Calculations on the reaction [C2H3O2]* + HfCp2Cl2 → Cl* + [C2H3O2]Hf(C5H5)2Cl* (HfCp2Cl2 = dichlorobis(cyclopentadienyl)hafnium) at a full inhibitor layer of acetic acid (bound by AcOH + OH* → C2H3O2* + H2O; 6.7 per nm²), less one molecule per cell, on amorphous HfO2 with 6.7 OH per nm² (1.19 nm² cell) with ωB97M-V//r2SCAN+rVV10 (remark: not checked against measurements; an unconfirmed saddle; one patch of a glass that a learned potential made) yield a transition-state energy referenced to the reactants at infinite separation of 0.33 eV and a surface reaction barrier starting from the adsorbed state of 1.21 eV.

With CCSD(T)//ωB97X-D3(BJ), we obtain for the gas-phase dissociative ionization e⁻ + InCl(OH2) → InCl + H2O⁺ + 2 e⁻ (remark: not checked against measurements) a thermochemical reaction threshold ΔE(0 K) of 12.88 eV.

Calculations on gaseous TaI⁻ (quartet, anion of: tantalum monoiodide) with ωB97X-D3(BJ) yield a ZPE correction of 0.010 eV and a harmonic vibrational frequency of 154 cm-1.

Calculations on amorphous SiO2 with one added Ge atom (q = 0, mean over supercells) with DFT-r2SCAN (remark: a learned potential made the glass) yield a Ge Bader charge, transition-state configuration of migration of 0.54 e, a total magnetization at the diffusion saddle point of 0 μ_B, a d_min(Ge–X), X = any atom, migration saddle point of 2.15 Å and an E_strain of the glass (transition state of migration) of 4.28 eV.